MgCoTe2 in No. 115 by GGA-PBEsol (remark: not the ground state; doubtful) → net magnetic moment μ 0.30 μB per atom
L12 TiCo3, -1% biaxial strain in the (110) plane by r²SCAN (remark: doubtful) → net magnetic moment μ 0.68 μB per atom
Co in Fm-3m by GGA-PBE → net magnetic moment μ 1.71 μB per atom; vs experiment: saturation moment per atom = 1.7 μB (fcc, approximate value)
HfVPtSe6 in No. 156, -2% biaxial strain in the (11-20) plane by PBE+D3(BJ) → net magnetic moment μ 0.14 μB per atom